First-principles data

[r2SCAN meta-GGA] LaTi2Rh2 (space group I4/mmm): worst-axis ρ0λ = 22.3 ×10⁻¹⁶ Ω m²
[r2SCAN meta-GGA] GdMo4C4 (space group I4/m): worst-axis ρ0λ = 18.7 ×10⁻¹⁶ Ω m²